Computed values

Q: What does r²SCAN give for an O atom (bonded to 1 In and 2 Ga; 3.88 Å from the defect) at interstitial H (charge +1; as a hydroxyl; nearest metals Ga at 2.4 Å, Zn at 2.5 Å, Zn at 2.7 Å, Zn at 2.8 Å and Ga at 2.9 Å) in amorphous-phase InGaZnO4 (remark: not checked against measurements; a learned potential made the glass; includes a lasting rearrangement of the glass; without the cell's charged background, about 0.2 eV higher per unit of positive charge; with the core hole its sign may differ)?
A: The O 1s XPS binding energy shift (initial-state approximation) referenced to the mean of all O sites in the defect-free film is 0.55 eV and the initial-state O 1s core-level shift (CLS) from the same atom's binding energy in the pristine structure is 0.08 eV.